DFT results

When (CH3)2NNH2(ads) on O-precovered Ru(0001) with an O areal density of 9.8 × 10^14 cm⁻² (1.02 nm² cell) is calculated with rev-vdW-DF2, the net Bader charge on the adsorbate is 0.34 e, the work function change on adsorption is -1.70 eV and the highest harmonic wavenumber of the adsorbate is 3353 cm-1.
When I adsorbed as a single atom on Rh(111) carrying 1.9 C5H4CH3 fragments/nm² (1.57 nm² cell) is calculated with rev-vdW-DF2, the net Bader charge on the adsorbate is -0.13 e, the work function change on adsorption is 0.00 eV and the highest harmonic wavenumber of the adsorbate is 116 cm-1.